{"formula": "monoclinic HgPb₂O₂I₂", "sg": "C2/m", "xc": "r2SCAN+rVV10 shifted to the HSE06 gap", "RI at 589 nm (close to the ab-plane normal)": 2.54, "refractive index for 589 nm light polarised parallel to the b-axis": 2.62, "n(589 nm) at 7° from the a axis": 2.79}
{"formula": "tetragonal Cu₂EuBaS₂F₂", "sg": "P4mm", "xc": "r2SCAN shifted to the HSE06 gap", "ordinary index no at 589 nm (E ⊥ c)": 2.42, "c-axis refractive index at 589 nm": 2.25}
{"formula": "rhombohedral Lu₄Ca₃O₉", "sg": "R3", "xc": "r2SCAN shifted to the HSE06 gap", "ordinary index no at 589 nm (E ⊥ c)": 1.91, "c-axis refractive index at 589 nm": 1.92}
{"formula": "monoclinic ZnFrBr₃", "sg": "C2/m", "xc": "r2SCAN+rVV10 shifted to the HSE06 gap", "n(589 nm) at 39° from the a axis": 1.79, "refractive index for 589 nm light polarised parallel to the b-axis": 1.83, "n (λ = 589 nm, E at 39° to c)": 1.83}
{"formula": "monoclinic W₂EuCsO₈", "sg": "C2/c", "xc": "r2SCAN shifted to the HSE06 gap", "n (λ = 589 nm, E at 26° to c)": 2.06, "n(589 nm) at 14° from the a axis": 2.11, "refractive index for 589 nm light polarised parallel to the b-axis": 2.13}
{"formula": "monoclinic C₁₂H₂₂CaO₁₄", "sg": "C2", "xc": "r2SCAN+rVV10 shifted to the HSE06 gap", "n(589 nm) at 24° from the a axis": 1.55, "refractive index for 589 nm light polarised parallel to the b-axis": 1.60, "n (λ = 589 nm, E at 13° to c)": 1.65}
{"formula": "trigonal Zn₄CdTe₅", "sg": "P3m1", "xc": "r2SCAN+rVV10 shifted to the HSE06 gap", "ordinary index no at 589 nm (E ⊥ c)": 2.98, "c-axis refractive index at 589 nm": 3.04}
{"formula": "UCl3F", "sg": "C2/m", "xc": "r2SCAN+rVV10 shifted to the HSE06 gap", "n(589 nm) at 58° from the a axis": 1.86, "n (λ = 589 nm, E at 11° to c)": 1.90, "refractive index for 589 nm light polarised parallel to the b-axis": 2.00}
{"formula": "orthorhombic MgNa₂KH₅", "sg": "Immm", "xc": "r2SCAN shifted to the HSE06 gap", "n (E ∥ a, λ = 589 nm)": 1.74, "refractive index for 589 nm light polarised parallel to the b-axis": 1.73, "c-axis refractive index at 589 nm": 1.74}
{"formula": "monoclinic CeRb₂Te₃", "sg": "C2/m", "xc": "r2SCAN shifted to the HSE06 gap + spin-orbit coupling", "n (E ∥ a, λ = 589 nm)": 2.48, "refractive index for 589 nm light polarised parallel to the b-axis": 2.48, "refractive index n for 589 nm light polarised normal to (001)": 2.52}
{"formula": "RbAg2BiBr6", "sg": "R3", "xc": "r2SCAN shifted to the HSE06 gap + spin-orbit coupling", "ordinary index no at 589 nm (E ⊥ c)": 2.30, "c-axis refractive index at 589 nm": 2.27}
{"formula": "monoclinic MnAgRbCl₄", "sg": "P2₁/m", "xc": "r2SCAN+U+rVV10 shifted to the HSE06 gap", "refractive index for 589 nm light polarised parallel to the b-axis": 1.75, "n(589 nm) at 39° from the a axis": 1.76, "n (λ = 589 nm, E at 23° to c)": 1.80}